HSE06 (partly with r2SCAN force constants) + T-matrix and Boltzmann transport predicts that La on Ga's site in α-Ga2O3 in R-3c (neutral, La relaxed off the site, 1e20 defects/cm³, averaged over directions) (remark: the same calculation in r2SCAN missed its lab check; the change in the bonds probably reaches beyond the atoms calculated) has a lattice thermal conductivity κL at 200 K of 18.6 W m-1 K-1, a lattice thermal conductivity κL at 400 K of 9.18 W m-1 K-1 and a lattice thermal conductivity κL at 600 K of 6.30 W m-1 K-1.
PBEsol (partly with r2SCAN force constants) + T-matrix and Boltzmann transport gives Co_{i} in zinc-blende gallium arsenide in F-43m, #216 (charge state +1, 2 unpaired electrons, free-carrier scattering neglected, defect concentration 1 × 10²⁰ cm⁻³) (remark: the same calculation in r2SCAN missed its lab check on dopants that give free carriers; the defect's scattering is probably a little low; leaves out scattering by the defect's spin or reorientation) a lattice thermal conductivity κL at 200 K of 34.7 W m-1 K-1, a lattice thermal conductivity κL at 400 K of 18.5 W m-1 K-1 and a lattice thermal conductivity κL at 600 K of 12.5 W m-1 K-1.
r2SCAN + T-matrix and Boltzmann transport predicts that Ba_{Zn} in wurtzite zinc oxide (charge state 0, defect concentration 1×10²⁰ cm⁻³, orientational average) (remark: this method missed its lab check; may not be converged in the phonon mesh) has a lattice thermal conductivity κL at 200 K of 35.3 W m-1 K-1, a lattice thermal conductivity κL at 400 K of 19.8 W m-1 K-1 and a lattice thermal conductivity κL at 600 K of 13.6 W m-1 K-1.
r2SCAN + T-matrix and Boltzmann transport gives Sc_{Al} in alpha-alumina (q = -1, S = 1/2, no electron-phonon scattering, defect density 1e20 cm⁻³, orientational average) (remark: this method missed its lab check on dopants that give free carriers; the defect's scattering is probably a little low; leaves out scattering by the defect's spin or reorientation) a lattice thermal conductivity κL at 200 K of 59.0 W m-1 K-1, a lattice thermal conductivity κL at 400 K of 23.9 W m-1 K-1 and a lattice thermal conductivity κL at 600 K of 15.8 W m-1 K-1.